Within LAK ΔSCF on r2SCAN geometries, a Ga atom (neighbours O at 1.87, 1.92 and 1.93 Å; H at 1.56 Å; nearest metal Ga at 3.04 Å; 1.56 Å from the defect) at an O vacancy with one H 2.9 Å away (charge -1; as H on metal; the missing O was bonded to 3 Ga; the metals nearest to the vacant site are Ga at 1.6 Å, Ga at 1.6 Å, Ga at 2.1 Å, Ga at 3.4 Å and Ga at 3.4 Å) in amorphous Ga-Zn oxide (Ga:Zn = 5:1) (remark: not checked against measurements; a learned potential made the glass; metals trap two of the electrons; without the cell's charged background, about 0.2 eV higher per unit of positive charge) is found to have a core-level Ga 2p binding-energy shift (relative to its element's mean in the defect-free film) of -0.23 eV.
Within LAK ΔSCF on r2SCAN geometries, a Ga atom (neighbours O at 1.85, 1.85 and 1.95 Å; H at 1.54 Å; nearest metal In at 2.95 Å; 1.54 Å from the defect) at an O vacancy holding one H (charge -1; as H on metal; the missing O was bonded to 1 In and 2 Ga; nearest metals In at 1.8 Å, Ga at 2.0 Å, Ga at 2.2 Å, Ga at 3.3 Å and Ga at 3.5 Å) in amorphous In-Ga oxide (In:Ga = 1:5) (remark: not checked against measurements; a learned potential made the glass; metals trap two of the electrons, and in HSE06 such forms are almost never as stable as charge +1; without the cell's charged background, about 0.2 eV higher per unit of positive charge) is found to have a core-level Ga 2p binding-energy shift (relative to its element's mean in the defect-free film) of -0.42 eV.